First-principles data

short-circuited MoN(0001)/Hf0.5Zr0.5O2(001)/MoN(0001) capacitor with a polar Pca2_1 film and N-terminated electrodes, 8 cation planes thick, ordered alloy, NiAs-type MoN strained to fit the film, abrupt single-domain model, polarization counted from cubic fluorite | RPBE on r²SCAN+rVV10 geometries (remark: the same calculation in HSE06 missed its lab check; the electrode is strained by up to 8.1%; an electrode reconstructed) | hole Schottky barrier height with polarization pointing toward the interface: 1.27 eV